compound & symmetry & system & experiment & functional & remark & E$_{surf}$ [J/m²] \\
\hline
EuGe2-type CaSi$_2$(11$\bar{2}$0) slab & P$\bar{3}$m1 & 11.6 Å film & - & DFT-PBEsol & - & 0.86 \\
α-ZrSi & Pnma & (001) surface, 10.6 Å film & - & LDA (VWN) & doubtful: it includes the strain energy of another functional's geometry & 2.63 \\
TaMoN & P4/nmm & (100) surface, 6.1 Å film & - & PET-MAD-S 1.6 (machine-learned potential) & - & 3.34 \\
InGa2PSb2 & Imm2 & (010) surface, 4.3 Å film & - & PBE+D3 & doubtful: it includes the strain energy of another functional's geometry & 0.58 \\
C54-TiSi$_2$(100) slab & - & 6.0 Å film & - & DFT-PBE & - & 2.09 \\
AcN & P63mc & (10-10) surface, 3.7 Å film & - & DFT-PBEsol & - & 0.75 \\
ordered GaP$_{0.2}$As$_{0.4}$Sb$_{0.4}$(11$\bar{2}$0) slab & R3m & 6.2 Å film & - & DFT (r2SCAN) & - & 0.63 \\
NaCl(110) slab & - & 15.8 Å film & NaCl (Fm-3m): surface energy 0.3 J/m² (single crystal) & DFT-PBE & doubtful: it includes the strain energy of another functional's geometry & 0.34 \\